## AgCuNa<sub>4</sub>Cs<sub>2</sub>O<sub>4</sub> in #65
DFT-r2SCAN results
ΔH<sub>f</sub>: -1.17 eV per atom

## Cd2Hg4Se3S3 in P1
DFT-PBEsol results
ΔH<sub>f</sub>: -0.34 eV per atom

## Sc2PAs in P63/mmc
AM05 results
remark: doubtful: it includes the strain energy of another functional's geometry
ΔH<sub>f</sub>: -1.45 eV per atom

## intermetallic Sc<sub>4</sub>PdNi<sub>3</sub> in #166
DFT-r2SCAN results
ΔH<sub>f</sub>: -0.59 eV per atom

## SnGe2Se2Te in P3m1
DFT (LDA) results
remark: doubtful: it includes the strain energy of another functional's geometry
ΔH<sub>f</sub>: -0.25 eV per atom

## TiZrTaSe6 in R3
r2SCAN+D3(BJ) results
ΔH<sub>f</sub>: -1.25 eV per atom

## Co3CuAl4 in P2/m
DFT-r2SCAN results
ΔH<sub>f</sub>: -0.34 eV per atom

## intermetallic Mg<sub>2</sub>Rh in #189
DFT-r2SCAN results
ΔH<sub>f</sub>: -0.37 eV per atom

## Rb2Tl3AgO2S in Pmm2
DFT-HSE06 results
remark: doubtful: it includes the strain energy of another functional's geometry
ΔH<sub>f</sub>: -0.49 eV per atom

## RhAs2 in P21/c
DFT-PBEsol results
ΔH<sub>f</sub>: -0.52 eV per atom

## yttrium nickel arsenide YNi<sub>4</sub>As<sub>2</sub> in #136
DFT-PBEsol results
ΔH<sub>f</sub>: -0.68 eV per atom

## MoZrTi<sub>2</sub>Se<sub>7</sub>Te in #6
r2SCAN-L results
remark: doubtful: it includes the strain energy of another functional's geometry
ΔH<sub>f</sub>: -1.00 eV per atom

## intermetallic Ni<sub>5</sub>Ag<sub>3</sub> in #65
DFT-r2SCAN results
remark: doubtful
ΔH<sub>f</sub>: 0.32 eV per atom

## PdAsO<sub>4</sub> in #109
DFT-r2SCAN results
ΔH<sub>f</sub>: -0.83 eV per atom

## intermetallic ZrTaIr<sub>2</sub> in #123
DFT-PBEsol results
ΔH<sub>f</sub>: -0.66 eV per atom

## magnesium molybdenum oxide MgMoO<sub>4</sub> in #15
r2SCAN+D3(BJ)-ATM results
ΔH<sub>f</sub>: -2.46 eV per atom
experimental value: MgMoO4 (C2/m): formation enthalpy = -329.9 kcal/mol (298 K)

## intermetallic Pt<sub>3</sub>Ni<sub>5</sub> in #65
MACE-MPA-0 (machine-learned potential) results
ΔH<sub>f</sub>: -0.07 eV per atom

## potassium silver chloride KAg<sub>3</sub>Cl<sub>6</sub> in #65
DFT-r2SCAN results
ΔH<sub>f</sub>: -0.90 eV per atom

## HfSn2S3Se3 in R3, sheet, 1 layer
rVV10 results
ΔH<sub>f</sub>: -0.61 eV per atom

## gold indium tin antimonide AuIn<sub>2</sub>Sn<sub>2</sub>Sb in #166
TM results
remark: doubtful: it includes the strain energy of another functional's geometry
ΔH<sub>f</sub>: -0.05 eV per atom

## LaY2Ag6Al6 in Fmmm
PET-OMat-S (machine-learned potential) results
ΔH<sub>f</sub>: -0.32 eV per atom

## rubidium potassium zinc phosphide Rb<sub>3</sub>KZnP<sub>2</sub> in #160
PET-MAD-S 1.6 (machine-learned potential) results
ΔH<sub>f</sub>: -0.51 eV per atom

## calcium yttrium copper telluride CaYCuTe<sub>3</sub> in #11
PET-OMAD-S+D3(BJ) (machine-learned potential) results
ΔH<sub>f</sub>: -1.15 eV per atom

## SnTa<sub>4</sub>C<sub>2</sub>P in #187
vdW-DF2 results
remark: doubtful: it includes the strain energy of another functional's geometry
ΔH<sub>f</sub>: -0.36 eV per atom

## Fr2NbSeBr5 in I4mm
DFT-HSE06 results
ΔH<sub>f</sub>: -1.45 eV per atom

## zirconium titanium tin selenide ZrTi<sub>2</sub>SnSe<sub>8</sub> in #10, two-dimensional (2D) nanosheet, 1 monolayer
PET-MAD-S 1.6 (machine-learned potential) results
remark: doubtful: it includes the strain energy of another functional's geometry
ΔH<sub>f</sub>: -1.09 eV per atom

## intermetallic NbRh in #11
DFT-HSE06 results
remark: doubtful: it includes the strain energy of another functional's geometry
ΔH<sub>f</sub>: -0.57 eV per atom

## MoWS<sub>2</sub>Se<sub>2</sub> in #26, two-dimensional (2D) nanosheet, 1 monolayer
PET-OMat-S+D3(BJ) (machine-learned potential) results
ΔH<sub>f</sub>: -0.71 eV per atom

## Ag2GaAl6 in C2/m
DFT-PBEsol results
ΔH<sub>f</sub>: 0.00 eV per atom

## Sc2Pt4SiGe in Amm2
DFT-HSE06 results
ΔH<sub>f</sub>: -1.24 eV per atom

## ZrHf<sub>2</sub>C<sub>2</sub>N in #156
DFT-PBEsol results
ΔH<sub>f</sub>: -1.34 eV per atom

## Zn3HgSe2Te2 in Cm
PET-OMAD-S (machine-learned potential) results
ΔH<sub>f</sub>: -0.42 eV per atom